Calculated properties

Q: What does DFT-r2SCAN give for LiSrZnAlO4 (I-4)?
A: The net magnetization is 0.00 Bohr magnetons per atom.

Task: estimate the HSEsol result for NbRuBi (F-43m).
Answer: net magnetization 0.00 Bohr magnetons per atom

Q: What does HSEsol give for MgB2Se4 (I-4, No. 82)?
A: The net magnetization is 0.00 Bohr magnetons per atom.

Task: estimate the DFT-r2SCAN result for NiFe2Sb2 (C2/m, No. 12) (remark: the magnetic order is undecided).
Answer: net magnetization 1.08 Bohr magnetons per atom